## initially bare RuAl(110), after adsorbing 8.0 F per nm², 1.00 nm² cell
r²SCAN+rVV10 results
remark: a rebuilt layer, which a real surface needn't reach; from a provisional projection; r2SCAN+rVV10's magnetism here may be an artefact
average Al-Ru back-bond ICOHP before surface modification (bonds that stay intact, surface Al that receives 1 added F): -1.80 eV
bond-averaged ICOHP for intact back bonds from surface Al with 1 added F to neighboring Ru, after modification: -1.96 eV

## ruthenium (0001) surface, bare before adsorption, with 5.3 × 10¹⁴ F atoms/cm² adsorbed, simulation cell with a 0.76 nm² cross-section parallel to the surface
r²SCAN+rVV10 results
remark: from a provisional projection
mean ICOHP in the starting surface of the ruthenium–ruthenium back bonds that remain intact, surface Ru subsequently bonded to 1 added F: -1.57 eV
back-bond strength as mean ICOHP after modification, intact Ru–Ru bonds of surface Ru bonded to 1 added F: -1.50 eV